First-principles data

1. amorphous multicomponent oxide with In, Ga and Zn cations in a mole ratio of 5:1:6, O atom (bonded to 1 In and 3 Zn at 1.94 to 2.08 Å), defect-free, quenched sample 3: LAK on r2SCAN geometries (remark: such values missed their lab check; a learned potential made the glass) ¹⁷O QCC (C_Q) -1.85 MHz
2. bare GaN(10-10), O atom (in Cl2MoO2; bonded to Mo, and to Ga of the surface) of reacted MoO2Cl2 (split into ClMoO2 (on Ga and N) and Cl (on Ga)), coverage 1.01 per nm²: r2SCAN+rVV10 (remark: other products may be lower) O-Mo bond distance 1.76 Å, O–Ga bond length to the surface 1.95 Å, z − z(top heavy atom of the adsorbate-free surface) 1.6 Å
3. bare TiN(100) surface, N atom (in C6H18N3Sn; bonded to 2 C and Sn, and to Ti of the surface; one of 2 alike) of reacted Sn(NMe2)4 (split into C6H18N3Sn (on Ti) and C2H6N (on Ti)), coverage 0.86 per nm²: RPBE ΔSCF on r2SCAN+rVV10 geometries (remark: not checked against measurements; other products may be lower; the hole is probably overscreened in this small cell) work-function-corrected N 1s binding energy shift (adsorbate-free surface Φ added) from N bonded to 2 C and Sn in tetrakis(dimethylamido)tin(IV) vapour -1.91 eV
4. the gas-phase reaction TiCl3(NHEt) → TiCl3(NH2) + C2H4: transition-state theory on ωB97M(2)//PBE0-D3(BJ) (remark: not checked against measurements) log10(k∞/s⁻¹) at 200 °C -19.5, log10(k∞/s⁻¹) at 300 °C -13.7, log10(k∞/s⁻¹) at 400 °C -9.5
5. SiO2 on the polar planes of SiC (4H polytype, model 3), C atom (bonded to 4 Si at 1.80 to 1.88 Å; 2.6 Å from the defect's centre; 1.5 Å into the 4H-SiC from the interface at the Si face (0001) of 4H-SiC) at a C dangling bond (backed by three Si, a C adatom on the hollow site) (charge -1; 0.4 Å into the amorphous SiO2 from the interface at the Si face (0001) of 4H-SiC) in a stack: HSE06 ΔSCF (remark: atoms' shifts narrowly missed their lab check; one small model of the interface) C 1s chemical shift relative to the same atom in the absence of the defect -0.74 eV
6. α-quartz SiO2(0001) with 9.7 F per nm², recoil ejection of O from the surface, kick along the outward normal to the O atom, which has 2 O-Si bonds to the surface and lies 1.87 Å below the highest atom, 1.44 nm² cell at 0 K: r2SCAN molecular dynamics (remark: not checked against measurements) estimated asymptotic outward kinetic energy of O for an initial recoil energy of 12.62 eV 0.20 eV, estimated asymptotic outward kinetic energy of O for an initial recoil energy of 13.62 eV 1.75 eV
7. a-HfO2 with 6.7 OH groups per nm² after chemisorption of Ru(DMBD)(CO)3 as Ru(DMBD)(CO)2* with loss of CO, reaction Ru(dmbd)(CO)2* + H2 → Ru(dmbd)(CO)(H2)* + CO, 1.19 nm² cell: optB88-vdW//r2SCAN+rVV10 (remark: not checked against measurements; a higher saddle may lie on the way; one patch of a glass that a learned potential made; the ligand could probably leave far faster unaided; the precursor's own reaction is doubtful; the saddle covers only part of the step) transition-state energy relative to the adsorbed state 1.44 eV, ETS relative to the separated reactants 1.34 eV
8. barium-doped Hf0.5Zr0.5O2 in the polar Pca2_1 phase, Ba on 6.25% of cation sites with compensating V_O on 3.12% of O sites, (111) film at +2% biaxial strain, one quasi-random Hf15Zr15Ba2O62 cell: r2SCAN (remark: not checked against measurements; the polar phase is strongly distorted) a-axis lattice constant 5.309 Å, lattice constant b 5.102 Å, lattice constant c 5.174 Å
9. tetragonal perovskite barium titanate, B_Ba: HSE06 (remark: the perfect host is probably unstable at 0 K; this method missed its lab check) most positive stable charge 1 e, lowest charge state that is stable 0.00 e
10. amorphous multicomponent oxide with In, Ga and Zn cations in a mole ratio of 1:3:2, In atom (neighbours O at 2.04, 2.08, 2.08 and 2.14 Å; H at 2.17 Å; nearest metal Ga at 3.10 Å; 2.17 Å from the defect) at interstitial H (charge 0; as H on metal; nearest metals Zn at 1.6 Å, In at 2.2 Å, Ga at 2.5 Å, Ga at 3.1 Å and Ga at 3.2 Å): LAK on r2SCAN geometries (remark: a learned potential made the glass; the structure isn't a minimum in HSE06; this form is never the stable one in HSE06) atomic s spin population ρs in the PAW sphere -0.002 electrons, p-electron spin moment of the atom within its PAW sphere -0.002 electrons, local d spin magnetization in the PAW sphere 0.001 electrons
11. amorphous InGaZnO4 cooled from the melt at 270 K/ps, O atom (bonded to 2 In, 1 Ga and 1 Zn at 1.98 to 2.18 Å), defect-free, quenched sample 3: r2SCAN with semicore states (remark: such values missed their lab check; a learned potential made the glass; the sign means little, as η is near 1) ¹⁷O QCC (C_Q) -1.39 MHz
12. amorphous multicomponent oxide with In, Ga and Zn cations in a mole ratio of 3:1:2, In atom (bonded to 5 O at 2.09 to 2.23 Å), defect-free, quenched sample 3: r2SCAN (remark: such values missed their lab check, which had only other elements; a learned potential made the glass; the sign means little, as η is near 1) ¹¹⁵In NQCC (C_Q) 168 MHz, EFG asymmetry parameter η 0.97
13. wurtzite AlN with 4.17% Be and 4.17% Ge on the cation sublattice, stress-free, one quasi-random Al44Be2Ge2N48 cell, single domain: r2SCAN+rVV10 (remark: not checked against measurements) C11 406 GPa, C12 138 GPa, C13 105 GPa, C33 385 GPa, C44 122 GPa
14. carbon-doped oxide (SiCOH) with two CH3 for every three Si (amorphous Si27C18O45H54 model), one Kr atom: r2SCAN on r2SCAN+rVV10 geometries (remark: not checked against measurements; the glass is a bond-switching model) incorporation energy at the lowest-energy site (relative to the isolated gas species, negative if bound, median of 5 supercells) -0.03 eV
15. orthorhombic iridium monosilicide, r2SCAN structure, axes b < a < c: r2SCAN + Boltzmann transport with a constant mean free path (remark: this method missed its lab check; the lattice has imaginary phonons at 295 K in one or more functionals; so anisotropic that a polycrystal's value can lie far from the mean) 295 K ordinary Hall coeff. (low field, B along a, − for electrons, + for holes) 5.71 ×10⁻¹⁰ m³/C, 295 K ordinary Hall coeff. (low field, B along b, − for electrons, + for holes) 6.97 ×10⁻¹⁰ m³/C, RH (ordinary, B → 0, B ∥ c, T = 295 K, negative if electron-like) 3.83 ×10⁻¹⁰ m³/C, ordinary RH at 295 K (low-field limit, directional average, negative if electron-like) 5.50 ×10⁻¹⁰ m³/C
16. dimerized Si(100)-(2×1) surface saturated with one Cl atom per dimer atom, (dimethylamino)trimethylsilane adsorbed, 1.18 nm² cell, gas at 10 Pa: transition-state theory on rev-vdW-DF2//r2SCAN+rVV10 (remark: not checked against measurements) log10 of the equilibrium fractional coverage by the intact molecule at 250 °C, ignoring reactions -9.4
17. substitutional nitrogen impurity (N_O) in an amorphous oxide of In and Ga in the atomic ratio 1:5, at an O site originally bonded to Ga at 1.80 Å, Ga at 1.85 Å, Ga at 1.95 Å: HSE06 (remark: a learned potential made the glass; not checked against measurements, and a related check on crystals missed; one site in one model) (1+/1-) thermodynamic transition level above the valence band edge 1.78 eV
18. clean Si(001)-2×1, with its top layer of As, reaction Al (adatom) + As (top layer) → Al (top layer) + As (adatom) (incorporation of an adatom), 2.36 nm² cell: rev-vdW-DF2//r2SCAN+rVV10 (remark: not checked against measurements) incorporation energy E_inc, negative for favourable incorporation 0.16 eV
19. silver [Fm-3m], intrinsic SF on (111): LDA on r2SCAN geometries planar fault energy 28.9 mJ/m²
20. β-silicon nitride, Pt_Si, charge -1, spin 1/2, about C1 symmetry, nucleus: Si with 4 N at 1.66 to 1.74 Å, 3.11 Å from the atom with the most spin: r2SCAN on HSE06 geometries (remark: the isotropic part lacks core polarization) Si-29 contact hyperfine constant -6.23 MHz, anisotropic ²⁹Si hyperfine constant b (A∥ = a + 2b) -0.95 MHz
21. dissociative electron attachment to gas-phase WClBr2 yielding Br⁻ and WClBr: CCSD(T)//ωB97X-D3(BJ) (remark: not checked against measurements; a ground state's spin is unsure) thermodynamic threshold (T = 0 K) 0.48 eV
22. amorphous Ga2O3, 17 O atoms (those within 4 Å of the defect) at an O vacancy holding one H (charge -1; as H on metal; the missing O was bonded to 3 Ga; nearest metals Ga at 1.3 Å, Ga at 1.6 Å, Ga at 2.6 Å, Ga at 3.5 Å and Ga at 3.5 Å): r2SCAN (remark: not checked against measurements; a learned potential made the glass; metals trap two of the electrons, and in HSE06 such forms are almost never as stable as charge +1; without the cell's charged background, about 0.2 eV higher per unit of positive charge) average initial-state O 1s BE shift vs. the same atoms in the defect-free cell -0.26 eV
23. sixfold-coordinated site on GaF3(01-12), reaction Ga* + 3 F* + 2 HCl(g) → Ga vacancy + GaFCl2(g) + 2 HF(g) at a top Ga atom (originally bonded to 6 F), 2.01 nm² cell: r2SCAN+rVV10 (remark: this method missed its lab check on which materials etch) ΔE_overall per atom removed 3.87 eV
24. polar orthorhombic (Pca21) ZrO2 with Ga on 3.12% of the cation sites and Ta on 3.12% of the cation sites, stress-free, one quasi-random Zr30GaTaO64 cell, uniform polarization reversal with the polar and spacer layers swapping roles: r2SCAN+rVV10 (remark: this method missed its lab check; another path to the same state is lower; real films switch at far lower fields) intrinsic Ec from the steepest slope of the path (forward) 13.2 MV/cm, intrinsic coercive field for backward switching, from the steepest slope of the energy path 13.2 MV/cm